Computed values

PET-OMat-S+D3(BJ) (machine-learned potential) run on Zr2PbGeS6Se2 [Cm], at 4.5 GPa (remark: without LO-TO splitting) finished: ω_max(Γ) = 505 cm⁻¹
PET-OMat-S (machine-learned potential) run on HgCdSe2 [R3m] (remark: without LO-TO splitting) finished: ω_max(Γ) = 174 cm⁻¹